In₄BP₅ in R3m, lattice parameters set to Ga₄BP₅ values; HSE06 (remark: doubtful); theoretical band gap Eg: 0.40 eV
Al₂PSb in R3m, [0001] axis strained by +2.25%, remaining dimensions unchanged; r2SCAN; theoretical band gap Eg: 0.69 eV
HfZnIn₂N₄ in Pm; HSE06; theoretical band gap Eg: 1.64 eV
Po₃SeS₅ in P1; HSE06+D3(BJ); theoretical band gap Eg: 1.40 eV
stannite HgCu₂GeS₄; PBE0; theoretical band gap Eg: 1.77 eV; vs expt.: HgCu2GeS4 (high-temperature orthorhombic, Pmn21): band gap = 1.6 eV
SnGe3S8 in P-4; r2SCAN50; theoretical band gap Eg: 5.96 eV
SnTi₂Sr₃O₉ in P3̄m1, [112̄0] axis strained uniaxially by -2.4%; DD-RSH-CAM; theoretical band gap Eg: 5.49 eV
Sr2AuIn3 in Cm; r2SCAN; theoretical band gap Eg: 0.00 eV
Ga4AlP5 in Imm2, on the lattice of Ga4AlAs5; HSE06; theoretical band gap Eg: 2.00 eV
ZrLi₂Rb₂Te₄ in C222; HSE06; theoretical band gap Eg: 2.35 eV
BiYOS₂ in Ima2; HSE06; theoretical band gap Eg: 2.17 eV
AlGaB₂N₄ in Cm; HSE06; theoretical band gap Eg: 5.26 eV